DFT results

compound; symmetry; case; functional; remark; result; measured
SrMnTeO6; P312; neutral Sr interstitial, 27-atom cell, from the pure elements; r2SCAN meta-GGA; -; formation enthalpy -2.4 eV; -
α-Si3N4; P31c; Pd substituting for Si (site 1 of 2), 1 in 12; r2SCAN meta-GGA; -; substitutional energy 8.3 eV; -
Hf2Pt9Ga; #123; point defect v(Pt)^× (site 1 of 4), supercell size: 24 atoms, reference: pure elements; r2SCAN meta-GGA; -; formation enthalpy 1.4 eV; -
BaCuP2O7; #2; point defect K(Ba), 1 out of 4; r²SCAN+D4; -; "M_tot per cell 3 μB; maximum local spin moment 0.620 μB"; -
V3Ru4Zn; #166; -; DFT (PBEsol); -; ΔE_f -0.3 eV/atom; -
Mg4MnSTe4; #82; -; PET-OMat-S+D3(BJ) (machine-learned potential); -; bulk modulus 44 GPa; -
C40 TaSi2; -; point defect Au(Ta), 16.7% Au substitution; r2SCAN meta-GGA; -; "lattice constant a 4.756 Å; c-axis lattice parameter 6.748 Å; average of the 10 shortest interatomic distances from the doping site 2.779 Å; volume change per atom 1.552 %"; -
BaLaAgS3; #11; -; HSE06 hybrid DFT; -; minimum interatomic distance 2.545 Å; -
two-layer pseudowollastonite (CaSiO3); C2/c; Ag substituting for Ca (site 2 of 2), 1 in 6; HSE06 hybrid DFT; -; "lattice constant a 11.89 Å; unit-cell edge length b 6.797 Å; c-axis lattice parameter 10.65 Å; average of the 8 shortest interatomic distances from the doping site 2.544 Å; volume change per atom -0.363 %"; -
orthorhombic In2W3O12; -; -; SCAN+rVV10; doubtful: it includes the strain energy of another functional's geometry; ΔE_f -2.1 eV/atom; -
In2S3; P-1; P substituting for S (site 1 of 3), 1 in 18; HSE06 hybrid DFT; doubtful: the run may have ended in a false, metastable or unconverged electronic or spin state; "calculated largest energy gap near the Fermi level 1.550 eV; calculated gap between the highest occupied and lowest unoccupied levels 0.000 eV; M_tot per cell 0.000 μB; maximum local spin moment 0.000 μB"; undoped In2S3 (β, I41/amd): band gap = 2.1 eV (indirect)
Ba5Al6; P-6m2; K substituting for Ba (5-fold site), 1 in 15; HSE06 hybrid DFT; -; density of states within about 0.4 eV of the Fermi energy 0.536 states/eV per atom; -